{"compound": "Mo6AlSn", "space_group": "Pm-3", "method": "r2SCAN", "average Bader volume of Mo [Å3]": 16.8, "average Bader volume of Al [Å3]": 8.9, "average Bader volume of Sn [Å3]": 17.5}